First-principles data

With B3LYP-D4/C-PCM, we obtain for the third transition state for cleavage of the Si–O bond in the SiO2 cluster model SiF3-OSiH3 by HF2⁻ in aqueous solution (4 further explicit waters, etchant at 1 mol/L, associative path; at this point: Si-O breaks) a Si–O distance to the leaving group of 3.105 Å and an absolute value of the imaginary frequency of 58 cm^-1.
Calculations on the second intermediate in the aqueous cleavage of the Si-O bond of Si(OSiH3)F2-OSiH3 (a cluster model of SiO2) by H3PO4 (4 further explicit waters, etchant at 1 mol/L, associative path; at this point: adduct) with B3LYP-D4/C-PCM yield a Si–O distance to the leaving group of 1.864 Å.
With B3LYP-D4/C-PCM, we obtain for the first intermediate in the aqueous cleavage of the Si-O bond of Si(OH)3-OH by water (helped by H2PO4⁻) (3 further explicit waters, etchant at 1 mol/L, associative path; at this point: adduct) a Si–O distance to the leaving group of 1.682 Å.
Calculations on the gas-phase TS for protolytic formation of SiI3OCH3 from SiI2(OCH3)2 and HI with release of CH3OH (on the singlet potential energy surface) with ωB97X-D3(BJ) yield a d(Si–O) of the breaking bond of 1.77 Å, a Mayer bond order for the Si-O bond being cleaved of 0.85, a d(H–I) of the breaking bond of 2.11 Å, a Mayer bond order for the H-I bond being cleaved of 0.35, a length of the forming Si–I bond of 3.05 Å and a MBO of the forming Si–I bond of 0.44.